First-principles data

Within HISS, the (001) aragonite calcium carbonate surface (t_film = 7.9 Å) is found to have a computed bandgap energy of 6.33 eV.